Simulation summary

Task: estimate the DFT-r2SCAN result for wurtzite ZnO doped with 8.33% Cd on the cation sites ((0001) film at +3% biaxial strain, one quasi-random Zn44Cd4O48 cell) (remark: not checked against measurements).
Answer: a lattice parameter 3.365 Å and c 5.067 Å